{"formula": "Si", "case": "As–Si complex (As_Si–Si_i), total spin moment of 0 μB in the +3 charge state and 1 μB in the +2 charge state", "xc": "DD-r2SCAN", "remark": "one charge is never the lowest (negative U); the pair isn't bound at some charges", "mass-weighted displacement ΔQ between charge states +3 and +2 [amu^½ Å]": 2.78, "maximum displacement of any atom between the q = +3 and q = +2 geometries [Å]": 0.47}
{"formula": "alpha-quartz SiO2", "sg": "P3221", "case": "S on O's site next to Sn on Si's site, net spin 1 μB at charge +3 and 0 μB at charge +2, in a metastable form at charge +3", "xc": "HISS", "remark": "it has rearranged away from the named sites; one charge is never the lowest (negative U); an unsure charge correction", "mass-weighted displacement ΔQ between charge states +3 and +2 [amu^½ Å]": 4.15, "maximum displacement of any atom between the q = +3 and q = +2 geometries [Å]": 0.31}
{"formula": "rutile SnO2", "case": "Co incorporated on the Sn sublattice (Co_Sn), spin magnetic moments of 3 and 4 μB in charge states 0 and -1, respectively, metastable in charge state 0", "xc": "r2SCAN", "remark": "a lower electronic state was found", "mass-weighted displacement ΔQ between charge states 0 and -1 [amu^½ Å]": 1.62, "maximum displacement of any atom between the q = 0 and q = -1 geometries [Å]": 0.12}
{"formula": "interstitial H near SiO2-covered polar faces of Al0.25Ga0.75N", "case": "depth 4.8 Å in Al0.25Ga0.75N from interface 2 (N-polar (000-1) Al0.25Ga0.75N/SiO2), q = +1: bonded to 1 N, q = -1: bonded to 3 Al", "xc": "HSE06", "remark": "one site in one model; this method missed its lab check; includes rebonding", "mass-weighted displacement ΔQ between charge states +1 and -1 [amu^½ Å]": 7.4}
{"formula": "near-interface Ga_Hf in an a-HfO2/a-InGa3Zn2O8 stack", "case": "1.5 Å deep in the a-HfO2 layer measured from interface 2, bonded to 6 O", "xc": "HSE06", "remark": "one site in one model; involves a charge at which the stack's own anions bond to each other; this method missed its lab check; includes rebonding", "mass-weighted displacement ΔQ between charge states +1 and -1 [amu^½ Å]": 9.0}
{"formula": "beta-Ga2O3", "sg": "C2/m", "case": "P on O's site, on the O site with 4 Ga neighbours at a mean 2.01 Å, and after taking an electron on the O site with 3 Ga neighbours at a mean 1.87 Å, net spin 0 μB at charge +7 and 1 μB at charge +6", "xc": "HISS", "remark": "it has rearranged away from the named sites; the same atoms are lower as another defect; one charge is never the lowest (negative U); an unsure charge correction", "mass-weighted displacement ΔQ between charge states +7 and +6 [amu^½ Å]": 13.11, "maximum displacement of any atom between the q = +7 and q = +6 geometries [Å]": 1.73}
{"formula": "substitutional S on the O site near the interface of amorphous HfO2 on monolayer MoS2", "case": "1.2 Å deep in the a-HfO2 layer measured from interface 1, bonded to 3 Hf", "xc": "HSE06+D3(BJ)", "remark": "one site in one model; includes a wider rearrangement of the stack; not converged with the cell's size; this method missed its lab check; includes rebonding", "mass-weighted displacement ΔQ between charge states +4 and 0 [amu^½ Å]": 28.9}
{"formula": "wurtzite GaN", "sg": "P63mc", "case": "P on N's site next to interstitial F, net spin 0 μB at charge +1 and 1 μB at charge 0", "xc": "HISS", "remark": "one charge is never the lowest (negative U)", "mass-weighted displacement ΔQ between charge states +1 and 0 [amu^½ Å]": 6.03, "maximum displacement of any atom between the q = +1 and q = 0 geometries [Å]": 0.84}
{"formula": "cubic diamond (C)", "case": "substitutional In dopant (In_C), total spin moment of 2 μB in the +1 charge state and 1 μB in the 0 charge state", "xc": "DD-r2SCAN", "mass-weighted displacement ΔQ between charge states +1 and 0 [amu^½ Å]": 0.55, "maximum displacement of any atom between the q = +1 and q = 0 geometries [Å]": 0.04}
{"formula": "rhombohedral LaAlO3", "sg": "R-3c, no. 167", "case": "La vacancy defect (Vac_La), total spin moment of 3 μB in the 0 charge state and 2 μB in the -1 charge state", "xc": "HISS", "remark": "the spin is unsure", "mass-weighted displacement ΔQ between charge states 0 and -1 [amu^½ Å]": 3.26, "maximum displacement of any atom between the q = 0 and q = -1 geometries [Å]": 0.23}
{"formula": "Ge", "case": "Bi–S complex (Bi_Ge–S_Ge), total spin moment of 1 μB in the 0 charge state and 0 μB in the -1 charge state", "xc": "HISS", "remark": "it has rearranged away from the named sites; one charge is never the lowest (negative U)", "mass-weighted displacement ΔQ between charge states 0 and -1 [amu^½ Å]": 5.27, "maximum displacement of any atom between the q = 0 and q = -1 geometries [Å]": 0.38}
{"formula": "AlN", "case": "Os incorporated on the Al sublattice (Os_Al), total spin moment of 1 μB in the 0 charge state and 2 μB in the -1 charge state", "xc": "DD-r2SCAN", "mass-weighted displacement ΔQ between charge states 0 and -1 [amu^½ Å]": 1.07, "maximum displacement of any atom between the q = 0 and q = -1 geometries [Å]": 0.12}
{"formula": "tetragonal SrTiO3", "sg": "I4/mcm, no. 140", "case": "Cd incorporated on the Ti sublattice (Cd_Ti), total spin moment of 0 μB in the 0 charge state and 1 μB in the -1 charge state", "xc": "r2SCAN", "remark": "one charge is never the lowest (negative U); depends on the cell's size; may include a distortion of the host itself", "mass-weighted displacement ΔQ between charge states 0 and -1 [amu^½ Å]": 4.86, "maximum displacement of any atom between the q = 0 and q = -1 geometries [Å]": 0.70}
{"formula": "zircon-type HfSiO4", "case": "Co incorporated on the Hf sublattice (Co_Hf), total spin moment of 4 μB in the -1 charge state and 3 μB in the -2 charge state", "xc": "r2SCAN", "mass-weighted displacement ΔQ between charge states -1 and -2 [amu^½ Å]": 2.03, "maximum displacement of any atom between the q = -1 and q = -2 geometries [Å]": 0.15}
{"formula": "monoclinic HfO2", "case": "Lu–vacancy complex (Lu_Hf–Vac_O), 3-fold Hf-coordinated O site, mean distance 2.08 Å, total magnetic moment 1 μB for q = 0 and 0 μB for q = -1", "xc": "DD-r2SCAN", "mass-weighted displacement ΔQ between charge states 0 and -1 [amu^½ Å]": 2.99, "maximum displacement of any atom between the q = 0 and q = -1 geometries [Å]": 0.13}
{"formula": "CdTe", "case": "Au incorporated on the Cd sublattice (Au_Cd), total spin moment of 1 μB in the 0 charge state and 0 μB in the -1 charge state", "xc": "DD-r2SCAN", "mass-weighted displacement ΔQ between charge states 0 and -1 [amu^½ Å]": 3.97, "maximum displacement of any atom between the q = 0 and q = -1 geometries [Å]": 0.09}
{"formula": "zinc-blende SiGe", "case": "vacancy–H complex (Vac_Si–H_i), atomically ordered alloy, net magnetization 1 μB/cell (q = 0), 2 μB/cell (q = -1)", "xc": "r2SCAN", "remark": "the spin is unsure", "mass-weighted displacement ΔQ between charge states 0 and -1 [amu^½ Å]": 2.83, "maximum displacement of any atom between the q = 0 and q = -1 geometries [Å]": 0.18}
{"formula": "4H-SiC", "case": "Ge–vacancy complex (Ge_Si–Vac_Si), Si(k) and Si(k) sites, total magnetization 2 μ_B (q = -2) and 1 μ_B (q = -3)", "xc": "DD-r2SCAN", "remark": "the spin is unsure; the pair isn't bound at some charges", "mass-weighted displacement ΔQ between charge states -2 and -3 [amu^½ Å]": 0.74, "maximum displacement of any atom between the q = -2 and q = -3 geometries [Å]": 0.07}
{"formula": "InGaZnO4", "sg": "P2/m, no. 10", "case": "Hf–F complex (Hf_In–F_i), cations ordered, In site, first shell of 6 O with mean distance 2.19 Å, m_tot = 1 μB at q = +1 and 0 μB at q = 0, metastable (not lowest-energy) state at q = 0", "xc": "DD-r2SCAN", "mass-weighted displacement ΔQ between charge states +1 and 0 [amu^½ Å]": 3.78, "maximum displacement of any atom between the q = +1 and q = 0 geometries [Å]": 0.21}
{"formula": "rutile TiO2", "sg": "P42/mnm, no. 136", "case": "Mg incorporated on the Ti sublattice (Mg_Ti), spin magnetic moments of 0 and 1 μB in charge states 0 and -1, respectively, metastable in charge state -1", "xc": "HSE06", "remark": "the same atoms are lower as another defect; one charge is never the lowest (negative U); depends on the cell's size", "mass-weighted displacement ΔQ between charge states 0 and -1 [amu^½ Å]": 1.68, "maximum displacement of any atom between the q = 0 and q = -1 geometries [Å]": 0.12}
{"formula": "near-interface V_O in the nitrided-SiO2-on-Si(001) system", "case": "1.1 Å deep in the a-SiO2 layer measured from interface 1, bonded to 2 Si", "xc": "HSE06", "remark": "one site in one model; one charge is only metastable; this method missed its lab check", "mass-weighted displacement ΔQ between charge states +2 and +1 [amu^½ Å]": 3.4}
{"formula": "interstitial O near the Ge(001)/Al2O3 interface", "case": "0.6 Å into the Ge from interface 2, the lower (001) face of Ge against Al2O3, bonded to 2 Ge at charge 0, bonded to 1 Al + 2 Ge at charge -2", "xc": "HSE06", "remark": "one site in one model; one charge is only metastable; not converged with the cell's size; this method missed its lab check; includes rebonding", "mass-weighted displacement ΔQ between charge states 0 and -2 [amu^½ Å]": 12.0}
{"formula": "near-interface V_O in a HfO2/SiO2/Si(001) heterostructure", "case": "1.7 Å inside a-SiO2, from interface 3, the second interface of SiO2 with HfO2, at a 2-fold Si-coordinated site", "xc": "HSE06", "remark": "one site in one model; not converged with the cell's size; this method missed its lab check; includes rebonding", "mass-weighted displacement ΔQ between charge states +2 and 0 [amu^½ Å]": 12.5}
{"formula": "2H-MoS2", "sg": "P63/mmc", "case": "interstitial H, net spin 1 μB at charge 0 and 0 μB at charge -1", "xc": "HISS", "remark": "one charge would lose its carrier to a band", "mass-weighted displacement ΔQ between charge states 0 and -1 [amu^½ Å]": 1.42, "maximum displacement of any atom between the q = 0 and q = -1 geometries [Å]": 0.24}